Simulation summary

* monoclinic Sn₄S₂TeSe (space group Pm): rVV10 mean bond length between the Sn site and its 3 nearest neighbours 2.816 Å